[r2SCAN meta-GGA] LuAu2In [Fm-3m]: lattice constant a = 6.862 Å; vs measured: a = 6.822 Å (Heusler type, 298 K, cubic cell doubled relative to CsCl cell)